IrO2 [P42/mnm], (110) surface | r2SCAN+rVV10 | γ_surf 2.1 J/m²
NaMg6GaO8 [P4/mmm], (100) face | r²SCAN | γ_surf 0.8 J/m²
LaEuMg4 [F-43m], (111) face | r2SCAN+rVV10 | γ_surf 0.9 J/m²
PbSbO2I [Cmcm], (130) face | r2SCAN+rVV10 | γ_surf 0.4 J/m²
Ni6O7 [P-1], (11-1) face | r²SCAN | γ_surf 1.2 J/m²
Rh5Te8 [P-3m1], (0001) face | r2SCAN+rVV10 | γ_surf 0.6 J/m²
ZnIn16Ge7Te32 [I-4], (123) face | r²SCAN (remark: perhaps lowered by a distortion) | γ_surf 0.2 J/m²
ZrRhP [Pnma], (013) face | r²SCAN | γ_surf 2.0 J/m²
Al7Ti8NbN16 [P-1], (132) face | r²SCAN | γ_surf 1.5 J/m²
Ta5Si3B [P63/mcm], (10-10) surface | r²SCAN | γ_surf 2.4 J/m²
Ag8In7RhTe8Se8 [C2], (041) face | r2SCAN+rVV10 | γ_surf 0.5 J/m²
TlMo3Te3 [P6_3/m], (10-10) face | r2SCAN+rVV10 | γ_surf 0.3 J/m²